DFT results

the transition state of the gas-phase oxygen transfer Ir(CH2CHCH2)(CO)3 + N2O → IrO(CH2CHCH2)(CO)3 + N2, singlet path, step 1 of 2; ωB97X-D3(BJ); interatomic distance R(N-O) for the bond cleaved during the reaction: 1.61 Å; Mayer bond order for the nitrogen–oxygen bond that undergoes cleavage in the reaction: 0.60; Ir–O separation for the bond created by the reaction: 2.51 Å; Ir-O Mayer bond order (bond formed by the reaction): 0.24